crystal  system  method  remark  ⁷¹Ga quadrupolar coupling constant C_Q [MHz]
amorphous InGaZnO4 of low density (5.24 g/cm³)  Ga atom (bonded to 4 O; 3.75 Å from the defect) at interstitial H (charge +1; as a hydroxyl; nearest metals In at 2.6 Å, In at 2.7 Å, Ga at 3.0 Å, Ga at 3.1 Å and Zn at 3.1 Å)  LAK on r²SCAN geometries  such values missed their lab check; a learned potential made the glass  18.8